Computed values

r2SCAN with HSE06 band edges run on magnesium aluminate spinel (Fd-3m), Nb-for-Mg substitution (Nb_Mg) finished: ZPL (h⁺ capture at q = +1) = 3.89 eV, Franck-Condon shift dFC for capture of a hole by a center of charge +1 = 1.25 eV, ⟨ħω⟩ (h⁺ capture, initial q = +1) = 88 meV, HR factor S, lower limit (h⁺ capture, charge state +1) = 14.2, classical hole capture barrier from the configuration coordinate diagram (initial charge +1) = 1.40 eV, 300 K emission peak width (FWHM) for capture of a VBM hole by the +1 charge state = 0.81 eV
r2SCAN on r2SCAN+rVV10 geometries run on bare (10-10) face of AlN, surface Al atom (bonded to 3 N, and to Cl of the adsorbate; level with the adsorbate-free surface's top heavy atom) beside intact adsorbed SiHCl3, coverage = 1.08/nm2 (remark: partly dissociated, with a bond stretched by over 18%; at best metastable, as a reacted form is lower) finished: initial-state Bader charge of Al (no core hole) = 2.39 e, q_Bader(Al) with the core hole (hole charge included) = 2.64 e
LAK with a full core hole on r2SCAN geometries run on amorphous InGaZnO_x (In/Ga/Zn molar ratio 4/1/1), O atom (neighbours Ga at 1.88 Å (which has 5 O), Zn at 1.92 Å (4 O), In at 2.07 Å (5 O)), sample from quench run 5, no defects, structurally rearranged to lower energy, line broadening of 1 eV, absolute energy scale set by the measured peak of ZnO (remark: not checked against measurements; a learned potential made the glass) finished: peak absorption cross section at the oxygen K edge (1st peak out of 4) = 0.88 Mb, O K-edge XAS peak cross-section (peak 2 of 4) = 0.69 Mb, O K-edge XANES intensity at the top of peak 3 of 4 (as a cross section) = 0.48 Mb, absolute height of the 4th of 4 oxygen K-edge XAS peaks = 0.48 Mb
HSE06 on r2SCAN geometries run on gallium zinc oxide (amorphous, 2 Ga per 1 Zn), Ga atom (bonded to 4 O; 3.54 Å from the defect) at interstitial H (charge -1; as H on metal; nearest metals Ga at 1.5 Å, Ga at 3.3 Å, Zn at 3.3 Å, Ga at 3.3 Å and Ga at 3.4 Å) (remark: such values missed their lab check; a learned potential made the glass; usually not the lowest form at this charge; includes a lasting rearrangement of the glass) finished: ⁷¹Ga quadrupole coupling C_Q (eQV_zz/h) = 11.0 MHz
HSE06 on r2SCAN+rVV10 geometries run on (Sc, P):Hf0.5Zr0.5O2, antipolar orthorhombic Pbca, Sc/(all cations) = 9.38%, P/(all cations) = 9.38%, cell and ions relaxed to zero stress, single Hf13Zr13Sc3P3O64 SQS cell (remark: not checked against measurements) finished: calculated bandgap energy (counting any defect levels) = 5.2 eV
HSE06 ΔSCF on r2SCAN+rVV10 geometries run on hydroxylated m-HfO2(-111) with terminal and bridging OH coverages of 2.3 and 2.3 nm⁻², N atom (in C4H13N2OSn; bonded to 2 C and Sn) of the adsorbed product of the step O-Sn(NMe2)3* + H2O → O-Sn(NMe2)2(OH)* + HNMe2 (earlier: Sn(NMe2)4 binds at O-H and loses NMe2 as HNMe2), coverage = 0.76/nm2 (remark: its lab check passed, but had no case like this; the product may have lower forms) finished: N 1s core-level binding energy (CLBE, from the surface's pre-adsorption vacuum level, aligned to one measured peak) = 403.33 eV
r2SCAN run on N at the coincidence interface of Cu(111) with N-terminated wurtzite AlN(000-1), preferred interstitial site, one solute in every 0.72 nm², 13:9 surface cells coincident, 13.9° twist, AlN lattice strained by -2.2% and -2.2% (remark: not checked against measurements; an idealized interface, with no sites tried inside the AlN; the cell's two interfaces act on each other across the thin layer) finished: energy of the segregated solute minus that of the solute on an interstitial site in bulk Cu = -0.55 eV
r2SCAN with semicore states run on amorphous In-Ga oxide (In:Ga = 2:1), O atom (bonded to 3 In and 1 Ga at 1.85 to 2.57 Å), defect-free, quenched sample 5 (remark: such values missed their lab check; a learned potential made the glass) finished: ¹⁷O C_Q = -2.28 MHz
r2SCAN ΔSCF on r2SCAN+rVV10 geometries run on hydroxylated β-Ga2O3(010) surface with 5.8 terminal and 5.8 bridging OH groups per nm², C atom (in C9H17N2Zr; bonded to 3 H and N; one of 4 alike) of the adsorbed product of the step O-H* + ZrCp(NMe2)3 → O-Zr(C5H5)(NMe2)2* + HNMe2, coverage = 0.73/nm2 (remark: its lab check passed, but had no case like this; the product may have lower forms) finished: C 1s core-level binding energy (CLBE, from the surface's pre-adsorption vacuum level, aligned to one measured peak) = 290.35 eV
HSE06//r2SCAN+rVV10 run on F/NH-terminated β-Si3N4(0001) (6.0 F/nm², 6.0 NH/nm²) after adsorption of 5.3 HF/nm², reaction HF(g) → HF(surface, split or whole), A = 1.50 nm² per surface cell (remark: not checked against measurements; a rebuilt layer, which a real surface needn't reach) finished: incremental reaction energy, averaged from 4.0 per nm² up to this coverage = -1.07 eV
B3LYP-D4/C-PCM run on first intermediate of Si-Si bond rupture in the silicon model cluster SiH2(SiH3)-SiH3 by OH⁻ in water, 4 further explicit waters, etchant at 1 mol/L, associative path; at this point: adduct finished: Si-Si bond distance (bond to the leaving group) = 2.348 Å, new-bond length d(Si–O) = 1.916 Å, angle between the newly formed bond and the leaving-group bond = 95 °
r2SCAN+rVV10 on rev-vdW-DF2 geometries run on clean (110) facet of RuO2, ordered monolayer of the alcohol C12H26O (R-OH → RO* + H*, R = dodecyl, H* on a surface anion), 2.55 molecules/nm², 1 per cell (remark: not checked against measurements; r2SCAN+rVV10's magnetism here may be an artefact; without spin, though the layer may be magnetic) finished: reaction energy per molecule relative to the uncoated surface and gas-phase molecules (negative = favorable) = -2.94 eV
PBEsol on rescaled r2SCAN geometries run on tetragonal copper dialuminide (I4/mcm), freestanding (110) thin film (t = 3.11 nm), ordered oxygen adsorption at 4.9 atoms/nm² on the upper face of a slab of 29 atomic planes, each side ending in Al initially 1.35 Å from the Al plane beneath, conduction along [1-1-1] at 300 K (remark: not checked against measurements) finished: ballistic Landauer conductance per unit width at μ − EF = -0.2 eV = 25.1 G₀/nm, ballistic Landauer conductance per unit width at μ − EF = -0.1 eV = 26.1 G₀/nm, ballistic Landauer conductance per unit width at μ − EF = +0.1 eV = 24.9 G₀/nm, ballistic Landauer conductance per unit width at μ − EF = +0.2 eV = 25.0 G₀/nm
HSE06 run on polar orthorhombic (Pca21) HfO2 with La on 12.5% of the cation sites and F on 6.25% of the anion sites, unstressed, one Hf28La4O60F4 special quasi-random structure, single-domain, long axis labelled 1, positive 3 along the polarization relative to the fluorite parent phase (remark: not checked against measurements) finished: d33 = -1.1 pm/V, d31 = -6.3 pm/V, d32 = -1.0 pm/V, d15 = -4.6 pm/V, d24 = 5.5 pm/V, d33,f with in-plane substrate clamping, along c = -3.09 pm/V
G0W0@ωB97X-D3(BJ)//ωB97X-D3(BJ) run on gaseous Si(OH)(OMe)3, name: hydroxytrimethoxysilane finished: binding energy of the occupied level numbered 7 from the HOMO, degenerate sets counted once = 15.1 eV, binding energy of the occupied level numbered 8 from the HOMO, degenerate sets counted once = 15.2 eV, binding energy of the occupied level numbered 9 from the HOMO, degenerate sets counted once = 15.5 eV, binding energy of the occupied level numbered 10 from the HOMO, degenerate sets counted once = 15.7 eV, binding energy of the occupied level numbered 11 from the HOMO, degenerate sets counted once = 15.9 eV, binding energy of the occupied level numbered 12 from the HOMO, degenerate sets counted once = 16.6 eV
LAK ΔSCF on r2SCAN geometries run on MIM structure with a monoclinic HfO2(010) dielectric, TiN(001) electrodes and 7.5 × 10¹⁴ cm⁻² of excess O, Hf atom (bonded to 6 O at 1.94 to 2.23 Å; 2.9 Å from the defect's centre; 3.0 Å into the monoclinic HfO2(010) from the electrode's outer plane) at H on O's site (2.0 Å into the monoclinic HfO2(010) from the electrode's outer plane) in a stack (remark: atoms' shifts narrowly missed their lab check; one small model of the interface; includes a wider rearrangement of the stack; atoms move off their sites; the frozen core made Hf's shifts 21% too large in test molecules) finished: ΔEB(Hf 4f) relative to the same atom in the defect-free system = 0.00 eV
r2SCAN-D4//ωB97X-D3(BJ) run on gas-phase ligand exchange NbH3Cp2 + Al(CH3)3 → NbH3(CH3)Cp + Al(CH3)2Cp (remark: not checked against measurements; one step's saddle wasn't found in DFT) finished: relative enthalpy ΔH of the singlet TS in step 1 of 2 at 298 K (separated reactants as zero) = 134.4 kJ mol⁻¹
r2SCAN+rVV10 run on ruthenium (10-10) surface, bare before adsorption, with 1.1 × 10¹⁴ Br atoms/cm² adsorbed, A = 0.92 nm² per surface cell (remark: from a provisional projection; r2SCAN+rVV10's magnetism here may be an artefact) finished: back-bond strength as mean ICOHP before modification, Ru–Ru bonds that stay intact at surface Ru bonding to 1 added Br = -1.64 eV, mean ICOHP of the intact Ru–Ru back bonds after modification, for surface Ru bonded to 1 added Br = -1.56 eV
transition-state theory with Eckart tunneling on PW6B95-D3(BJ)//ωB97X-D3(BJ) run on gas-phase ligand exchange GeH4 + Al(N(CH3)2)3 → GeH3N(CH3)2 + AlH(N(CH3)2)2 (remark: not checked against measurements) finished: common logarithm of the high-pressure limiting rate coefficient in cm³ molecule⁻¹ s⁻¹ at 100 °C = -20.9, common logarithm of the high-pressure limiting rate coefficient in cm³ molecule⁻¹ s⁻¹ at 200 °C = -19.4, common logarithm of the high-pressure limiting rate coefficient in cm³ molecule⁻¹ s⁻¹ at 300 °C = -18.4, common logarithm of the high-pressure limiting rate coefficient in cm³ molecule⁻¹ s⁻¹ at 400 °C = -17.6
HSE06-D3(BJ)//r2SCAN+rVV10 run on OH/H-terminated Si0.5Ge0.5(100) (OH on dimer Si, H on dimer Ge, on alternate sides of the row), etch step (*GeH)(*Si)2Si(OH) + H2O(g) → (*Si)2Si(OH)2 + *GeH2 (H2O breaking the Si-Ge dimer bond), initial-state d(Si–O) = 1.66 Å, d(Si–Si) = 2.35, 2.37 Å, d(Si–Ge) = 2.47 Å, 1.22 nm² surface cell (remark: r2SCAN+rVV10 missed its lab check on barriers; one random arrangement of the alloy) finished: activation barrier relative to the adsorbed state = 1.35 eV, energy of the transition state relative to the isolated reactants = 0.74 eV, reverse barrier = 1.67 eV
HSE06 on r2SCAN geometries run on amorphous InGaZnO_x (In/Ga/Zn molar ratio 3/1/1), O atom (bonded to 1 In and 2 Zn; 3.64 Å from the defect) at interstitial H (charge -1; as a hydroxyl; nearest metals Zn at 2.4 Å, In at 2.6 Å, Ga at 2.6 Å, In at 2.7 Å and In at 2.9 Å) (remark: such values missed their lab check; a learned potential made the glass; metals trap two of the electrons, and in HSE06 such forms are almost never as stable as charge +1; includes a lasting rearrangement of the glass) finished: ¹⁷O C_Q = 4.17 MHz
r2SCAN run on monoclinic ZrO2 (P21/c), C on O's site next to N on O's site, charge +3, on the O site with 3 Zr at 2.05 to 2.16 Å, atom: C with 1 N at 1.18 Å and 2 Zr at 2.45 to 2.49 Å, part of the defect finished: ground-state partial charge on carbon from Bader analysis = 0.70 e
r2SCAN ΔSCF on r2SCAN+rVV10 geometries run on fully H-covered 4H-SiC(000-1) (one adatom on each surface C site), O atom (in HO2; bonded to O, and to C of the surface) of reacted O2 (turned into HO2 (with H from the slab, on C)), coverage = 1.02/nm2 (remark: other products may be lower; less sure, as electrons probably drifted into a level that the hole pulls down) finished: O 1s core-level binding energy (CLBE, from the surface's pre-adsorption vacuum level, aligned to one measured peak) = 536.50 eV
r2SCAN+rVV10 run on a-SiO2 (4.1 OH/nm²), band of the bend of OH bonded to Si (mixed with the Si-O stretch of OH bonded to Si; motion of the slab's own bonds; the 3rd highest in wavenumber of 3 such; 2 modes per cell) at the reacting site before the step O-H* + SiMe3(NC4H8) → O-SiMe2(NC4H8)* + CH4, A_cell = 1.5 nm² (remark: one small patch, and a learned potential made the glass) finished: relative contribution of the named vibration to the band = 59 %
PBEsol ΔSCF on r2SCAN+rVV10 geometries run on clean Si(100)-p(2×2) surface with asymmetric dimers, C atom (in C5H7O; bonded to 3 H and C; one of 2 alike) of reacted acetylacetone (enol) (split into C5H7O (on Si) and OH (on Si)), coverage = 0.85/nm2 (remark: not checked against measurements; other products may be lower; less sure, as electrons probably drifted into a level that the hole pulls down) finished: C 1s BE shift relative to the free Hacac molecule (C bonded to 3 H and C), 2-atom average = -1.04 eV
r2SCAN+rVV10 run on nonpolar orthorhombic Pbcn Hf0.5Zr0.5O2 co-doped with 3.12% La on the cation sublattice and 1.56% F on the anion sublattice, cell and ions relaxed to zero stress, single Zr16Hf15LaO63F SQS cell finished: mean qB(La) = 2.19 e, mean qB(Hf) = 2.74 e, mean qB(Zr) = 2.70 e, mean qB(O) = -1.36 e, mean qB(F) = -0.82 e
transition-state theory on r2SCAN+rVV10 run on Si52N56H16 supercell representing Si-rich amorphous SiN:H with 13 at% H, reaction Si-N + HCl → Si-Cl + H-N of one molecule with one Si-N bond, single typical site: bond length 1.71 Å, Si under attack with 4 N neighbors, departing N with 3 Si neighbors and angles to the bond of 105° and 117° (remark: not checked against measurements; the glass is a bond-switching model; may be several orders of magnitude too high; the attacked bond doesn't fully break; no tunnelling or back reaction) finished: intrinsic rate constant at 25 °C with the molecule in place at the bond (log10 of the value in s⁻¹) = -26.2, decadic logarithm of the rate in s⁻¹, normalised per bond, with the dissolved molecules in equilibrium with 1 bar of gas at 25 °C = -32.9
PW6B95-D3(BJ)//ωB97X-D3(BJ) run on gas-phase protolysis NiCp(NO) + HCOOH → Ni(HCOO)(NO) + CpH (remark: the same calculation in ωB97M-V missed its lab check on activation energies; spin-contaminated; part of the path wasn't followed, so the barrier may be higher) finished: enthalpy of activation at 298 K (singlet pathway, from separated reactants) = 78.1 kJ mol⁻¹
rev-vdW-DF2 run on F adsorbed on Mo(111), F at its most stable site, 1.9 atoms/nm² finished: maximum host-atom displacement = 0.07 Å, E_strain(host) = 0.08 eV
PBEsol + non-self-consistent spin-orbit coupling on rescaled r2SCAN geometries run on cubic rhodium aluminide (Pm-3m), freestanding (111) thin film (t = 0.43 nm), thickness 5 atomic layers, two Al-terminated surfaces, T = 300 K, I ∥ [1-21] (remark: not checked against measurements) finished: ballistic Landauer conductance per unit width at μ − EF = -0.2 eV = 6.17 G₀/nm, ballistic Landauer conductance per unit width at μ − EF = -0.1 eV = 4.48 G₀/nm, ballistic Landauer conductance per unit width at μ − EF = +0.1 eV = 3.75 G₀/nm, ballistic Landauer conductance per unit width at μ − EF = +0.2 eV = 3.15 G₀/nm
LAK on r2SCAN geometries run on indium zinc oxide (amorphous, 5 In per 1 Zn), O atom (bonded to 4 In; 2.80 Å from the defect) at an O vacancy (charge 0; the missing O was bonded to 3 In and 1 Zn; nearest metals In at 2.0 Å, In at 2.2 Å, In at 2.5 Å, Zn at 3.3 Å and In at 3.5 Å) (remark: such values missed their lab check; a learned potential made the glass; it may ionize in a larger cell) finished: ¹⁷O C_Q = -1.77 MHz
r2SCAN+rVV10 run on HfO2:(Sc,W) in the polar Pca2₁ phase, on 12.5% and 6.25% of cation sites respectively, fully relaxed at zero stress, one Hf26Sc4W2O64 special quasirandom structure, uniform switching path that exchanges the polar and spacer layers finished: average anion displacement relative to the cations = 0.531 Å, effective anion charge averaged over the switching path = -1.94 e